Simulation summary

Compound & Space group & System & Method & Remark & Minimum site-exchange energy of two unlike atoms [eV] \\
\hline
marcasite-type RuAs$_{2}$ & Pnnm & elements: metals & r2SCAN & - & 5.71 \\
PtThTe & P4/nmm & elements: metals & r2SCAN+rVV10 & - & 1.93 \\
AlPtNb & F$\bar{4}$3m & elements: metals & r2SCAN & - & 3.51 \\
BiLiOTe & P4/nmm & elements: metals & HSE06 & - & 1.20 \\
D019 Rh$_{3}$Mo & P6$_{3}$/mmc & elements: metals & r2SCAN & - & 1.00 \\
RuMgSm$_{4}$ & F$\bar{4}$3m & - & r2SCAN & - & 1.04 \\
CaNi5 & Cmcm & - & r2SCAN & another defect is cheaper & 2.55 \\
AlFeTh & P$\bar{6}$2m & elements: metals & r2SCAN & - & 0.44 \\